DFT results

At the r2SCAN level, Sc2NbFe9 (R-3m, rhombohedral) shows a mean net atomic charge of Sc from Bader analysis of 1.45 e, a mean net atomic charge of Nb from Bader analysis of 1.06 e and a mean net atomic charge of Fe from Bader analysis of -0.44 e.

At the r2SCAN+rVV10 level, C2H3N (Cmc21, orthorhombic) shows a mean net atomic charge of C from Bader analysis of 0.51 e, a mean net atomic charge of H from Bader analysis of 0.11 e and a mean net atomic charge of N from Bader analysis of -1.35 e.

At the r2SCAN+U level, ZnNiAl4O8 (R3m, rhombohedral) shows a mean net atomic charge of Zn from Bader analysis of 1.33 e, a mean net atomic charge of Ni from Bader analysis of 1.33 e, a mean net atomic charge of Al from Bader analysis of 2.58 e and a mean net atomic charge of O from Bader analysis of -1.63 e.

At the r2SCAN level, MgPd14Sn (P4/mmm, tetragonal) shows a mean net atomic charge of Mg from Bader analysis of 1.62 e, a mean net atomic charge of Pd from Bader analysis of -0.18 e and a mean net atomic charge of Sn from Bader analysis of 0.93 e.